Q: What does r²SCAN+rVV10 on rescaled r²SCAN geometries give for a helium interstitial defect in titanium disilicide (Fddd, no. 70) (another low-energy site, He coordinated by 2 Ti and 1 Si, 1.34 Å from the closest ideal Si lattice site) (remark: not checked against measurements)?
A: The energy above the r2SCAN ground-state configuration (He coordinated by 1 Ti and 2 Si, host Si displaced from its lattice position, ZPE not included) is 0.01 eV.